Ca3Ge4Sr (space group Cm, monoclinic) ([100] axis strained by +2%, remaining dimensions unchanged) was studied in OFR2, where its density of states within about 0.2 eV of the Fermi energy equals 0.385 states/eV per atom. Ga5HfIr (space group P4/mmm, tetragonal) was studied in r2SCAN+SOC, where its density of states within about 0.2 eV of the Fermi energy equals 0.345 states/eV per atom. Hf2CrIn (space group P4/mmm) (+0.8% uniaxial strain along [100]) was studied in rev-vdW-DF2, where its density of states within about 0.2 eV of the Fermi energy equals 0.729 states/eV per atom, its mean Fermi speed equals 3.153 10⁵ m/s, its energy relative to the unstrained structure equals 0.450 meV atom⁻¹ and its longitudinal stress in uniaxial tension (+) or compression (−) equals 0.971 GPa. YAu5 (space group P4/mmm) was studied in vdW-DF, where its density of states within about 0.2 eV of the Fermi energy equals 0.339 states/eV per atom. Within HSE06, Ga5Pd (space group P-62m, hexagonal) (remark: doubtful) is found to have a density of states within about 0.2 eV of the Fermi energy of 0.299 states/eV per atom. Within PBEsol, Al2BInSb4 (space group R3m, rhombohedral) is found to have a density of states within about 0.2 eV of the Fermi energy of 0.071 states/eV per atom, a shear modulus (VRH average) of 27.07 GPa, a Young's modulus E in the Hill approximation of 69.83 GPa, a second-order elastic constant C11 of 88.56 GPa, a second-order elastic constant C12 of 37.47 GPa and a second-order elastic constant C13 of 32.63 GPa. Within LDA, In3MgSr2 (space group Cm, monoclinic) is found to have a density of states within about 0.2 eV of the Fermi energy of 0.435 states/eV per atom. Within HSEsol+SOC, AlNi2Y (space group P4/mmm, tetragonal) is found to have a density of states within about 0.2 eV of the Fermi energy of 0.421 states/eV per atom and a mean Fermi speed of 6.064 10⁵ m/s. Rh2Ru (space group P-3m1, trigonal) was studied in PBEsol, where its density of states within about 0.2 eV of the Fermi energy equals 1.067 states/eV per atom, its mean Fermi speed equals 5.460 10⁵ m/s, its direction-averaged Drude plasma frequency equals 8.819 eV, its basal-plane Drude plasma energy ħω_p equals 9.374 eV, its unscreened plasma frequency along c equals 7.587 eV and its direction-averaged ρλ equals 4.198 10⁻¹⁶ Ω m². LaYSn2 (space group P4/mmm) was studied in WC, where its density of states within about 0.2 eV of the Fermi energy equals 0.924 states/eV per atom. W4Nb3 (space group R-3m) (on the lattice of Ta4Nb3) was studied in mBEEF, where its density of states within about 0.2 eV of the Fermi energy equals 0.508 states/eV per atom. Within r²SCAN, Cl5Fr2OW (space group I4mm, tetragonal) (P = 2 GPa) is found to have a density of states within about 0.2 eV of the Fermi energy of 0.449 states/eV per atom. Within r²SCAN, SrPt3In2 (space group P6/mmm) (on the lattice of SrPt3Al2) (remark: doubtful) is found to have a density of states within about 0.2 eV of the Fermi energy of 0.277 states/eV per atom. Within BEEF-vdW, AlIn (space group P21/m, monoclinic) (constrained to the InSn lattice) is found to have a density of states within about 0.2 eV of the Fermi energy of 0.503 states/eV per atom and a mean Fermi speed of 9.324 10⁵ m/s. Within LDA, In4NiPd (space group P4/mmm, tetragonal) is found to have a density of states within about 0.2 eV of the Fermi energy of 0.410 states/eV per atom. AlMgRu (space group Pmmm, orthorhombic) was studied in r²SCAN, where its density of states within about 0.2 eV of the Fermi energy equals 0.334 states/eV per atom, its mean Fermi speed equals 7.341 10⁵ m/s, its spin polarisation near the Fermi level equals 4.11 % and its max. atomic spin moment ms equals 0.348 μ_B. Within HSE06, Ca4GaSn (space group P4/mmm, tetragonal) is found to have a density of states within about 0.2 eV of the Fermi energy of 0.729 states/eV per atom. Within HSEsol, AlW (space group Fd-3m, cubic) is found to have a density of states within about 0.2 eV of the Fermi energy of 0.148 states/eV per atom. Within HSE06, AlIn2Mg (space group I-4m2, tetragonal) is found to have a density of states within about 0.2 eV of the Fermi energy of 0.355 states/eV per atom and a mean Fermi speed of 13.67 10⁵ m/s. Within PBEsol, Cu3O4Sr (space group Cmmm, orthorhombic) (uniaxial strain ε = -0.5% along [010]) is found to have a density of states within about 0.2 eV of the Fermi energy of 0.319 states/eV per atom, a spin polarisation near the Fermi level of 0.23 % and a max. atomic spin moment ms of 0.168 μ_B. Within HSE06, AgCuTa2 (space group P4mm, tetragonal) is found to have a density of states within about 0.2 eV of the Fermi energy of 0.695 states/eV per atom and a mean Fermi speed of 4.716 10⁵ m/s. Zn3PdAg (space group C2/c) (at 5 GPa) was studied in r²SCAN, where its density of states within about 0.2 eV of the Fermi energy equals 0.263 states/eV per atom. Cu3Pt2Sr (space group P6/mmm, hexagonal) was studied in PBEsol, where its density of states within about 0.2 eV of the Fermi energy equals 0.396 states/eV per atom, its shear modulus (VRH average) equals 54.11 GPa, its Young's modulus E in the Hill approximation equals 142.4 GPa, its second-order elastic constant C11 equals 174.1 GPa, its second-order elastic constant C12 equals 86.48 GPa and its second-order elastic constant C13 equals 99.41 GPa. Within r2SCAN+rVV10, CoHfNiZr (space group Amm2, orthorhombic) ((001)-plane biaxial strain: -2%) is found to have a density of states within about 0.2 eV of the Fermi energy of 0.728 states/eV per atom, a mean Fermi speed of 3.124 10⁵ m/s, an energy relative to the unstrained structure of 7.540 meV atom⁻¹ and an average in-plane normal stress (+ tensile, − compressive) of -4.271 GPa.